Calculated properties

HSE06 gives F2 H1 K1 in P6₃/mmc (constrained to the TlHF₂ lattice) (remark: doubtful) a direction-averaged hole mass m_h (harmonic mean) of 5.816 mₑ.
PBEsol+DMFT gives Co3 Cu1 Ni2 in P3m1 a largest persistent d-electron local moment in the paramagnet of 0.911 μB, a largest instantaneous d-shell magnetic moment of 1.632 μB and a quasiparticle mass enhancement factor m*/m_b of 2.229.
PBEsol gives Co2 In3 Ni6 Pd1 in P3m1 a volume per atom of 12.9 Å3/atom.
B1WC predicts that Au1 Cl3 in P2₁/c (pressure: 0.5 GPa) has a calculated E_gap of 2.29 eV.
PET-OMAD-S (machine-learned potential) gives Ta8 V1 in I4/mmm a frequency of the lowest Γ-point optical mode (negative values denote imaginary frequencies) of 59.29 1/cm.
PBEsol+U predicts that a two-dimensional crystal of Cl1 Cr1 O1 has an electron affinity (EA) of 5.11 eV.
r2SCAN gives PbZn4Se5 in I4/mmm a volume per atom of 21.2 Å3/atom.
rev-vdW-DF2 gives Ge1 Hf1 O4 in Cmmm an effective mass of electrons of 0.33 mₑ.
r2SCAN gives Au1 Zn5 in P4/mmm a ρ_calc of 9.772 g/cm³, an avg. NN distance r_NN of 2.708 Å, a cell parameter a of 2.817 Å, a c of 11.22 Å and a d_min(Au–any atom) of 2.805 Å.
PBEsol+DMFT predicts that Ga5 Ru2 Sr1 in Immm has a largest persistent d-electron local moment in the paramagnet of 0.089 μB, a largest instantaneous d-shell magnetic moment of 1.431 μB and a quasiparticle mass enhancement factor m*/m_b of 1.093.
PBE0@PBE predicts that Au1 Cs1 in Pm3̄m has a calculated E_gap of 1.65 eV. Measurements on Au1 Cs1 (Pm-3m) find an optical gap of 2.6 eV (CsCl type, 298 K).
HSE06 gives N1 V2 Zr1 in P4/nmm a N(E) within ~0.2 eV of E_F of 0.680 states/eV per atom.